Simulation summary

| crystal | case | functional | remark | transition-state energy relative to the gas-phase reactant [eV] |
|---|---|---|---|---|
| O2(ads) → 2 O(ads) on acac-covered Ir(111) (3.1 ligands nm⁻²) | 1.61 nm² cell, acac: acetylacetonate | optB88-vdW//rev-vdW-DF2 | the same calculation in rev-vdW-DF2 missed its lab check on clean surfaces' barriers; the layer has a lower arrangement that the search missed; counts from the reactant's rearranged layer; the search may have missed a lower arrangement of the layer; any barrier to entering the layer is left out | -1.46 |
| reaction Rh(MeCp)(chd)* → Rh(chd)* + (MeCp)* on Rh(211) precovered with 7.9 O per nm² | 1.78 nm² cell, chd: 1,3-cyclohexadiene | RPBE//rev-vdW-DF2 | the layer rearranges into a higher form than its reference, and a lower one may exist | 1.99 |